| formula | space group | system | functional | remark | result | experimental value |
|---|---|---|---|---|---|---|
| Ta5W | C2/m | (11-2) surface | r2SCAN+rVV10 | - | work function 4.94 eV | - |
| AgCd₂F₆Na | Pmc2₁ | - | r2SCAN+rVV10 | - | mean atomic volume 14.0 A^3/atom | - |
| B₂O₉S₂ | C2 | - | at 0 K, r2SCAN+rVV10 | - | largest component of the clamped Pockels tensor 0.90 pm/V; highest clamped EO figure of merit n³r 3.6 pm/V; n³r^S/ε in the optimum orientation (ε ∥ applied field) 0.83 pm/V | - |
| AlHf₄Si | I422 | - | r2SCAN+rVV10 | - | shear modulus G 89 GPa; elastic modulus (E) 218 GPa | - |
| Bi8Te3 | R-3m | - | rev-vdW-DF2 | - | mean atomic volume 35.3 A^3/atom | - |
| AgAlHg₂Te₄ | I4̄2m | - | Boltzmann equation in r2SCAN | - | fraction of the phonon thermal conductivity carried by interband tunneling at room temperature (r2SCAN BTE) 12.75 %; anisotropy factor κ_lat(max)/κ_lat(min) at room temperature from the BTE with the r2SCAN meta-GGA 1.13; minimum principal component of κ_ph(300 K) from the BTE at the r²SCAN level 0.63 W/m-K; mean ratio of phonon line width to phonon frequency at room temperature (DFT-BTE, r2SCAN) 7.18 %; average lattice thermal conductivity at room temperature from the Boltzmann transport equation with r2SCAN 0.68 W/m-K; mean phonon thermal conductivity κ_ph at room temperature and 20 nm grain size calculated with the r2SCAN functional 0.323 W/m-K | - |
| InGeS3 | P-31m | - | r2SCAN+rVV10 | - | crystallographic density D_x 4.19 g/cm3; decomposition energy (negative if stable) 6 meV/atom; E_coh 3.76 eV per atom | - |
| Ga₃S₄ | Fd3̄m | - | r²SCAN | - | shear modulus G 26 GPa; elastic modulus (E) 71 GPa | - |
| Mn7(PO4)6 | P-1 | temperature: 300 | Boltzmann equation in PET-OMat, on a structure that the potential relaxed and DFT didn't | without scattering by spins | κ_ph,b (300 K, MLIP + BTE) 0.98 W/m-K; κ_L,c(300 K) from MLIP + phonon BTE 0.89 W/m-K | - |
| Mo₂Ni₃O₁₁Te | C2/m | - | r2SCAN+U | - | largest local moment 1.70 Bohr magnetons; magnetization 0.00 T; magnetic energy difference ΔE = E_other − E_FM (lowest-energy other order) -2 meV per magnetic atom | - |
| GaSiTe | R-3m | - | HSE06, intrinsic part, bands filled at 300 K | - | σ_SH (HSE06) 3 ħ/e S/cm; unconventional spin Hall conductivity (HSE06, spin polarisation along the spin flow) 1 ħ/e S/cm | - |
| SeTe₃Zn₄ | R3m | - | HSE06 | - | E_f -0.66 eV per atom | - |
| O₅TeZn₂ | P2₁ | - | r²SCAN | - | crystallographic density D_x 6.12 g/cm3; decomposition energy (negative if stable) 71 meV/atom; E_coh 3.75 eV per atom | - |
| Ag₂S₄SiZn | Pc | - | HSE06 | - | total magnetic moment per atom 0.00 μB/atom | - |
| Ba3Co(CN)3 | P63/m | - | r²SCAN | - | E_f -0.73 eV per atom | - |
| Ge₂I₆Pb | P3̄1m | - | HSE06+D3 | - | E_f -0.43 eV per atom | - |
| Ag2GeS3 | Cmc21 | element: Ag | r2SCAN, harmonic | - | square root of the one-axis MSD of silver atoms at 298 K calculated with the r²SCAN functional 0.208 angstrom | - |
| LaRh₆Si₄ | P6̄m2 | - | phonons alone in PBEsol, at 300 K | - | electron mean free path at room temperature 10.3 nm | - |
| As₂HgO₈Ti | C2/m | - | r²SCAN | - | incompressibility 49 GPa | - |
| α-NbO₂ | I4₁/a | - | G₀W₀@r2SCAN (with r2SCAN's spin-orbit coupling added) | - | calculated lowest direct G₀W₀ quasiparticle gap including SOC 1.39 eV; lowest direct bandgap relative to the fundamental bandgap (one-shot GW with spin-orbit interaction) 0.14 eV | - |
| CNNaS | Pnma | - | r²SCAN | - | crystallographic density D_x 1.79 g/cm3; decomposition energy (negative if stable) 60 meV/atom; E_coh 4.56 eV per atom | density = 1.73 g/cm³ |
| Ga₂O₄Ra | P6₃ | (101̄1) surface plane | r²SCAN | may be polar | surface energy σ 1.32 J/m^2 | - |
| AlSiTe | R3̄m | - | r²SCAN | - | total magnetic moment per atom 0.00 μB/atom | - |
| Hf₃N₄U | R3̄m | - | r2SCAN, for the best-conducting or the mean polarisation | above a zero of ε1 at 3.35 eV that is too damped to count | lowest plasmon excitation energy (polarization-averaged or polarized along the best-conducting direction) 17.02 eV | - |
| MnP-type NiSi | Pnma | (011) surface plane, no spin | PBEsol | - | work function 4.74 eV | NiSi (Pnma): work function = 4.82 eV |
| Ge₃Y₂ | Immm | - | r²SCAN | - | E_f -0.80 eV per atom | - |
| As₈Ga₇In | F4̄3m | - | perturbation theory (r2SCAN) | - | electronic contribution to the dielectric constant as entered in AMSET 12.0 | - |
| Ac₂Ga₂Te | R3̄m | (101̄1) surface plane | r2SCAN+D4 | - | work function 2.53 eV | - |
| Hf2CoIn | C2/m | - | r²SCAN | - | mean atomic volume 19.2 A^3/atom | - |
| CuInSeS | I212121 | - | HSE06 | - | lattice thermal conductivity along the a axis at room temperature from the Boltzmann transport equation with HSE06 5.77 W/m-K; lattice thermal conductivity κ_b at room temperature from HSE06 BTE calculations 5.46 W/m-K; c-axis lattice thermal conductivity at room temperature from the Boltzmann transport equation with HSE06 5.54 W/m-K; cutoff MFP giving half of the total lattice thermal conductivity at room temperature by the BTE with the HSE06 hybrid functional 191.5 nm; κ_L,avg (300 K, isotopically pure, BTE, HSE06) 5.61 W/m-K; 4ph share of the total scattering rate of heat-carrying phonons at room temperature (HSE06 phonon BTE) 17.5 % | - |
| B₂NbTi | Amm2 | - | r2SCAN, from the Fermi surface | - | average plasma frequency 4.76 eV | - |
| Th2Sb3Se | P4mm | - | r²SCAN | - | incompressibility 81 GPa | - |